{"compound": "SiOₓ (amorphous, x = 1.75, cell formula Si40O70)", "system": "cell size: 110 atoms, number of cells: 5", "method": "PBE0-D3(BJ) on r²SCAN+rVV10 geometries", "remark": "the glass is a bond-switching model", "calculated median Γ-point band gap including tail states [eV]": 6.37}
{"compound": "gas-phase dissociative electron attachment e⁻ + AlMe(PH3) → Al(PH3) + CH3⁻", "method": "PBE0-D3(BJ)//ωB97X-D3(BJ)", "remark": "not checked against measurements", "E_th (thermochemical, 0 K) [eV]": 2.73}
{"compound": "decomposition of surface-bound C2H4 to surface-bound CH2CH and H on Ir(111) with 7.8 coadsorbed CH per nm²", "system": "simulation cell of 1.03 nm² in the surface plane", "method": "optB88-vdW//rev-vdW-DF2", "remark": "the same calculation in rev-vdW-DF2 missed its lab check on clean surfaces' barriers; any barrier to entering the layer is left out", "transition-state energy relative to the gas-phase reactant [eV]": -0.28}
{"compound": "bare Ru(0001)", "system": "reaction Hf(OtBu)4 → C16H35HfO4* + H* (by C-H scission; Hf(OtBu)4 = tetrakis(tert-butoxo)hafnium) at a full inhibitor layer of 3-hexyne (bound by hexyne → C6H9* + ½ H2; 3.2 per nm²), 1.57 nm² cell", "method": "rev-vdW-DF2//r²SCAN+rVV10", "remark": "not checked against measurements; an unconfirmed saddle; the inhibitors move aside, over an unknown barrier", "energy of the transition state with respect to the separated reactants [eV]": 1.72, "energy barrier with respect to the adsorbed state [eV]": 2.57, "ΔE_TS = E_TS(with inhibitor) − E_TS(without inhibitor), best site on each surface [eV]": 3.27}
{"compound": "process e⁻ + MnH(CO) → MnH⁻ + CO (DEA, gas phase)", "method": "r²SCAN-D4//ωB97X-D3(BJ)", "remark": "not checked against measurements", "E_th (thermochemical, 0 K) [eV]": 0.41}
{"compound": "bare Cu(111) surface", "system": "reaction [C2H3O2]* + Hf(NO3)4 → NO3* + [C2H3O2]Hf(NO3)3* at a full inhibitor layer of acetic acid (bound by AcOH → C2H3O2* + ½ H2; 6.7 per nm²), less one molecule per cell,, lateral cell area: 1.48 nm²", "method": "optB88-vdW//r²SCAN+rVV10", "remark": "not checked against measurements", "E(adsorbed products) − E(separated reactants) [eV]": -1.37}
{"compound": "Al(Me-amd)I adsorbed on Al/Rh-terminated RhAl(110)", "system": "Me-amd: N,N'-dimethylacetamidinate", "method": "rev-vdW-DF2", "remark": "a pose with a barely broken bond is lower; some starts fell apart, so it may be short-lived", "total net Bader charge summed over the adsorbate atoms [e]": 0.70, "Δφ on adsorption at 1.01 nm² per adsorbate [eV]": -1.43, "highest adsorbate normal-mode frequency (harmonic approximation) [cm-1]": 3053}
{"compound": "gas-phase ion-pair formation e⁻ + TiCpCl → TiCl⁺ + Cp⁻ + e⁻", "method": "PBE0-D3(BJ)//ωB97X-D3(BJ)", "remark": "not checked against measurements", "E_th (thermochemical, 0 K) [eV]": 9.85}
{"compound": "4H-SiC", "system": "carbon-site sodium, 4H structure at 300 K, Na relaxed to an interstitial-like position next to the vacant hexagonal carbon site, defect charge +3, 1×10²⁰ defects per cm³, relaxation time approximation excluding scattering by free carriers", "method": "HSE06 (partly with r²SCAN force constants) + T-matrix and Boltzmann transport", "remark": "the same calculation in r2SCAN missed its lab check on dopants that give free carriers; the defect's scattering is probably a little low; from a small supercell, whose images affect the defect strongly", "cut-off frequency below which phonon modes account for 50% of the lattice heat conduction [THz]": 2.6, "phonon mean free path Λ corresponding to a normalized cumulative thermal conductivity of 50% [nm]": 380}
{"compound": "Zr(NEtMe)4 adsorbed on Si(111), with one CH3 on each top Si atom", "system": "coverage 0.65 per nm², intact", "method": "HSE06-D3//r²SCAN+rVV10", "remark": "not checked against measurements", "electronic adsorption energy ΔE_ads, exothermic negative [eV]": -0.69}
{"compound": "tetragonal (P42/nmc) ZrO2 with N on 6.25% of the anion sites and compensating vacancies on 3.12% of the O sites", "system": "stress-free, Zr32O58N4 cell", "method": "HSE06 on r²SCAN+rVV10 geometries", "remark": "not checked against measurements; the polar phase is strongly distorted; a more distorted form of the stress-free polar phase is lower", "highest occupied state relative to that of the ferroelectric Pca2_1 phase (anion alignment) [eV]": -0.18, "CBO with respect to the polar Pca21 phase, aligned at the anions [eV]": 0.20}
{"compound": "a free-standing (101) film of 8 cation layers cut from polar orthorhombic (Pca21) Hf0.5Zr0.5O2", "system": "polar axis c, Hf and Zr in alternate planes, with 2 × (OH⁻ added on the positive face and H⁺ added on the negative face) per 37 Å² cell", "method": "one-shot HSE06 on r²SCAN+rVV10 orbitals and geometries", "remark": "not checked against measurements", "relative energy of the parent bulk polymorph, referenced to bulk monoclinic P21/c [meV per cation]": 66.1}
{"compound": "free-standing 1T-PtSe2 monolayer with Ta at the Pt site", "method": "HSE", "remark": "a charge is only barely stable; such values missed their lab check", "(0/1-) acceptor level above the valence band [eV]": 1.94, "(0/1-) acceptor level below the conduction band [eV]": 0.04, "ε(0/-1) − E_vac [eV]": -4.19}
{"compound": "ion-pair production in the gas phase (e + HfCl3Br → HfCl2Br⁺ + Cl⁻ + e)", "method": "B2GP-PLYP-D3(BJ)//ωB97X-D3(BJ)", "remark": "not checked against measurements", "E_th (thermochemical, 0 K) [eV]": 9.42}
{"compound": "gaseous Al(acac)", "system": "name: (acetylacetonato)aluminium", "method": "binary-encounter-Bethe (BEB) theory on Hartree-Fock orbitals with an ωB97M-V threshold", "remark": "not checked against measurements", "maximum total electron-impact ionization cross section [Å²]": 16.5, "energy of the electron-impact ionisation cross-section maximum [eV]": 74}
{"compound": "amorphous indium gallium zinc oxide with an atomic ratio of In:Ga:Zn = 1:1:2", "system": "Zn atom (bonded to 4 O; 3.39 Å from the defect) at interstitial H (charge -1; as H on metal; nearest metals Zn at 1.7 Å, In at 2.1 Å, Zn at 2.3 Å, Ga at 2.6 Å and In at 3.2 Å)", "method": "HSE06 on r²SCAN geometries", "remark": "such values missed their lab check; a learned potential made the glass; usually not the lowest form at this charge", "electric quadrupole interaction constant C_Q(⁶⁷Zn) [MHz]": -8.1}
{"compound": "gas-phase dissociative ionization e⁻ + PCl2(OtBu) → PCl(OtBu) + Cl⁺ + 2 e⁻", "method": "ωB97M-V//ωB97X-D3(BJ)", "remark": "not checked against measurements", "E_th (thermochemical, 0 K) [eV]": 16.51}
{"compound": "NiSi", "space_group": "Pnma", "system": "N(i) diffusion, ∥ [100], fastest axis", "method": "r²SCAN+rVV10 + harmonic transition-state theory on rescaled r²SCAN geometries and vibrations", "remark": "not checked against measurements; one hop wasn't confirmed by a DFT saddle, so a barrier may be higher; reaching this path from the most stable site may cost more", "log10 diffusivity (m²/s, T = 100 °C)": -18.6, "log10 diffusivity (m²/s, T = 400 °C)": -13.3, "log10 diffusivity (m²/s, T = 800 °C)": -10.9, "Arrhenius activation energy E_a of diffusion at 400 °C [eV]": 0.88, "common logarithm of the diffusion frequency factor D₀ in m²/s at 400 °C": -6.8}
{"compound": "single Co adatom on the Co_0.75Au_0.25 surface alloy on Co(0001) (alloyed in the top layer only)", "method": "RPBE", "remark": "the added element's arrangement is assumed", "nearest-neighbour distance to Co at the preferred adsorption site [Å]": 2.31, "height h at the preferred adsorption site, above the top atom of the clean surface [Å]": 1.20, "Bader charge in the most favourable adsorption site [e]": 0.18, "unsigned Hirshfeld spin moment of the adatom in its ground-state adsorption site [Bohr magnetons]": 2.16}
{"compound": "bare non-crystalline InGaZnO4", "system": "F atom (bonded to Mo; one of 4 alike) of intact adsorbed MoF6, coverage = 0.86/nm2", "method": "r²SCAN ΔSCF on r²SCAN+rVV10 geometries", "remark": "its lab check passed, but had no case like this; one small patch, and a learned potential made the glass; partly dissociated, with a bond stretched by over 18%; a bond of the surface opens; less sure, as electrons probably drifted into a level that the hole pulls down", "fluorine 1s ionisation energy referred to the adsorbate-free surface's vacuum level after calibration against a single measured line [eV]": 691.05}
{"compound": "the gas-phase reaction Al(CH3CH(CH3)O)(CH3)2 + SiH(NH2)3 → AlH(CH3)2 + Si(NH2)3(OCH(CH3)2)", "system": "second reactant: a molecular model of a hydride on nitride; surface modeled: silicon nitride", "method": "ωB97X-D3(BJ)", "activation entropy at 298 K and 1 bar relative to the separated reactants on the singlet surface [J/(mol K)]": -225.0, "vibrational zero-point component of Δ‡H on the singlet PES referenced to the separated reactants [kJ mol⁻¹]": 8.0}
{"compound": "an isolated pair of neutral He and Pb atoms", "system": "lowest electronic state found, relative to the separate atoms", "method": "scalar-relativistic ωB97M-V", "remark": "not checked against measurements; lacks spin-orbit coupling, which matters here", "pair potential V(r) at r = 2 Å [eV]": 0.489, "pair potential V(r) at r = 2.2 Å [eV]": 0.197, "pair potential V(r) at r = 2.4 Å [eV]": 0.066, "pair potential V(r) at r = 2.6 Å [eV]": 0.012}
{"compound": "amorphous In-Zn oxide (In:Zn = 1:5)", "system": "Zn atom (bonded to 3 O; to 4 O without the defect; 2.76 Å from the defect) at an O vacancy holding one H (charge -1; as H on metal; the missing O was bonded to 4 Zn; nearest metals Zn at 1.8 Å, Zn at 1.9 Å, Zn at 2.2 Å, Zn at 2.8 Å and Zn at 3.4 Å)", "method": "HSE06 on r²SCAN geometries", "remark": "such values missed their lab check; a learned potential made the glass; it may ionize in a larger cell; metals trap two of the electrons, and in HSE06 such forms are almost never as stable as charge +1", "electric quadrupole interaction constant C_Q(⁶⁷Zn) [MHz]": 50.4}
{"compound": "Ge(100)-(2×1), with one Cl on each dimer atom", "system": "etch step (*Ge)2(*GeCl)GeCl + HF(g) → (*Ge)2(*GeCl)GeF + HCl(g) (HF replacing Cl), 1.28 nm² cell", "method": "r²SCAN+rVV10", "outward dipole moment of the cell at the TS relative to the unreacted surface [e Å]": 0.04, "q_Hirshfeld(reacting Ge, TS) [e]": 0.17, "q_Hirshfeld(reacting Cl, TS) [e]": -0.17, "q_Hirshfeld(reacting F, TS) [e]": -0.11, "q_Hirshfeld(reacting H, TS) [e]": 0.11, "outward dipole difference per cell, μ_final − μ_initial, between the surfaces after and before the step, with any gaseous product desorbed [e Å]": -0.05}